GGA-PBEsol run on tetragonal BaBiS2F (P4/nmm), (100) surface, 4.2 Å thick layer finished: E_vac − E_CBM = 4.35 eV
HSE run on Rb2K2BeAs2, (11-20) slab, thickness: approx. 8 Å, indexing: ordered cell, substitution: Fe for outermost Be finished: E_vac − E_CBM = 2.17 eV
r²SCAN run on orthorhombic Ga2AlPAs2 (Imm2), (010) surface, 5.9 Å thick layer finished: E_vac − E_CBM = 4.91 eV
BLYP+D3 run on rhombohedral Cd4S3Te (R3m), (11-20) surface, 8.5 Å thick layer finished: E_vac − E_CBM = 3.63 eV
rev-vdW-DF2 run on monoclinic CdSbO2Cl (P21/m), (010) surface, 12.0 Å thick layer finished: E_vac − E_CBM = 3.74 eV
r²SCAN run on monoclinic HgPb2Br4 (C2/m), (001) surface, 21.7 Å thick layer finished: E_vac − E_CBM = 4.43 eV
GGA-PBEsol run on wolframite-type magnesium wolframate, (001) surface, 9.9 Å thick layer finished: E_vac − E_CBM = 4.02 eV
r²SCAN run on monoclinic Ba4Bi2S (C2/m), (100) surface, 12.3 Å thick layer finished: E_vac − E_CBM = 1.84 eV